oxygen vacancy near the a-Al2O3/a-In3GaZn2O8 interface, distance to interface 2 = 4.2 Å, in a-Al2O3, Al coordination number 3
functional: DFT-r2SCAN
remark: one site in one model; one charge is only metastable; not converged with the cell's size; an unsure charge correction; a lower structure may be missing; the same calculation in HSE06 missed its lab check
ε(+2/+1) − E_VBM, a-In3GaZn2O8: 3.37 eV
ε(+2/0) − E_VBM, a-In3GaZn2O8: 2.95 eV

W substituting for In near the a-HfO2/a-In3GaZn2O8 interface, distance from interface 1 into the amorphous In3GaZn2O8: 1.3 Å
functional: DFT-r2SCAN
remark: one site in one model; a metastable level in HSE06; the glass itself may hold the carrier; includes a wider rearrangement of the stack; the same calculation in HSE06 missed its lab check
ε(+2/+1) − E_VBM, a-In3GaZn2O8: 0.88 eV